(101)-oriented alpha-cristobalite SiO2 with 4.9 Q3 Si-OH surface sites per nm², those unreacted O-H bonds that were held in place (6 per cell) around the step O-MoCl4* + H2S → O-MoCl3(SH)* + HCl (earlier: MoCl5 binds at O-H and loses Cl as HCl), simulation cell of 1.6 nm² / finite-field PBEsol (remark: not checked against measurements; each bond is taken as a local mode) / total integrated IR intensity of their stretching bands before the step (out-of-plane polarization): 304 km/mol